Computed values

| compound | space group | system | method | remark | highest Γ-point phonon frequency [cm^-1] |
|---|---|---|---|---|---|
| ordered Sc₀.₅Al₀.₅N | P4/nmm | at p = 4.5 GPa | DFT (r2SCAN) | without LO-TO splitting | 818 |
| ScSrBa₂ | P4mm | - | PET-MAD-S 1.6 (machine-learned potential) | without LO-TO splitting | 143 |
| ordered Ga₀.₇₅Al₀.₂₅Sb₀.₂₅As₀.₇₅ | Pm | - | DFT (PBEsol) | without LO-TO splitting | 335 |
| Zn2Si2P3Sb | C2 | - | DFT (PBEsol) | without LO-TO splitting | 470 |
| MnFe2Si | Fm-3m | +1.2% shear strain between [110] and [001] | DFT (r2SCAN) | without LO-TO splitting | 358 |
| CrTa | Pm3̄m | - | DFT-LDA | without LO-TO splitting | 265 |
| SnInRu₂ | P4/mmm | - | hybrid DFT (HSE06) | without LO-TO splitting | 233 |
| Tl₃Sr₂BaS₃Cl₃ | Cm | biaxially strained by +2% in the (001) plane, cell otherwise fixed | DFT (PBEsol) | without LO-TO splitting | 208 |
| NaRhO2 | R3m | - | DFT (PBEsol) | without LO-TO splitting | 513 |
| ordered Ge₀.₃₇₅Si₀.₆₂₅ | R3m | uniaxial [0001] strain of +0.8% | PET-OMAD-S (machine-learned potential) | without LO-TO splitting | 481 |
| ordered Sn₀.₂Ge₀.₄Si₀.₄ | R3m | - | DFT (PBEsol) | without LO-TO splitting | 383 |
| Nb₄C₃N | P4/mmm | - | DFT (PBEsol) | without LO-TO splitting | 624 |